Calculated properties

[r²SCAN] SrCa7Ce8Re8H48 (F-43m, cubic) (remark: the magnetic order is undecided): magnetic moment per atom = 0.11 Bohr magnetons per atom
[r²SCAN] ordered Sr0.5Ca0.5O (P4/mmm, tetragonal): G = 68 GPa, Young's modulus E = 168 GPa
[r²SCAN] FeNi8(301) surface (I4/mmm, tetragonal): r2SCAN energy change on adsorption of H2 without dissociation = -0.32 eV
[r²SCAN] La4Ag (I4/m, tetragonal): magnetic moment per atom = 0.00 Bohr magnetons per atom
[r²SCAN] BaYb2O4 (Pnma, orthorhombic): bulk modulus = 130 GPa
[derived from r2SCAN, and from the RPA on the lowest face (on RPBE's orbitals, with r2SCAN's relaxation)] nickel monoboride (Cmcm, orthorhombic): shear modulus–atomic spacing product normalised to the RPA surface energy γ_RPA = 13.3
[r²SCAN] chalcopyrite copper gallium ditelluride (I-42d, tetragonal): r2SCAN high-frequency relative permittivity = 11.53; vs experiment: electronic permittivity = 8 (chalcopyrite, from refractive index squared)
[r²SCAN] TiSn15S32(02-21) surface (R-3m, rhombohedral): γ_surf = 0.35 J m⁻²
[DD-r2SCANH with spin-orbit coupling] NaLiSe (Pnma, orthorhombic): DD-r2SCANH minimum direct gap minus fundamental gap = 0.00 eV
[r²SCAN] YPt5Si(112) surface (P4/mmm, tetragonal): γ_surf = 1.73 J m⁻²
[r²SCAN] Re2Al (I4/mmm): G = 154 GPa, Young's modulus E = 390 GPa
[r²SCAN] TaNb2W2(110) surface (I4/mmm, tetragonal) (remark: on (110), next to Ta): Ea(H2* dissociation, r2SCAN) = 0.08 eV, r²SCAN transition state energy for dissociative chemisorption of H2 = -0.15 eV